Si (001) (2×1 phase, H-capped elsewhere), gain peak (mostly the Si-H stretch of SiH2 bonded to C and Cl) in the infrared difference spectrum (after less before, reacting groups only, field normal to the surface, 20 cm-1 line width) of the step SiH2Cl2(g) → SiH2Cl* + Cl* (at the two atoms of one dimer (bare Si and bare C)), 2.4 nm² surface cell; r2SCAN+rVV10 (remark: not checked against measurements; this method's intensities are noisy on Si and Ge, and weak ones by twofold or more; the product may have lower forms); gain in integrated IR intensity per cell, taken as that of one line of matching height: 4.4 km/mol
a-SiO2 surface at a coverage of 4.1 OH/nm², gain peak (mostly the Si-O stretch of O bonded to Hf and Si) in the infrared difference spectrum (after less before, reacting groups only, field normal to the surface, 20 cm-1 line width) of the step O-H* + O-Hf(NEtMe)3* → (O)2Hf(NEtMe)2* + HNEtMe (earlier: Hf(NEtMe)4 binds at O-H and loses NEtMe as HNEtMe), 1.5 nm² surface cell; r2SCAN+rVV10 (remark: not checked against measurements; one small patch, and a learned potential made the glass; the product may have lower forms); gain in integrated IR intensity per cell, taken as that of one line of matching height: 130 km/mol